Simulation summary

[ωB97X-D3(BJ)] gaseous LaCl3(SMe2)⁻, doublet, anion of: trichloro(dimethyl sulfide)lanthanum: stockholder (Hirshfeld) charge on La = 0.21 e, lowest Hirshfeld partial charge on any Cl atom = -0.43 e, highest Hirshfeld charge on any Cl atom = -0.41 e, Hirshfeld charge on the dimethyl sulfide ligand = 0.03 e, Hirshfeld atomic spin population of lanthanum = 0.84, min. Hirshfeld spin on one Cl atom = 0.01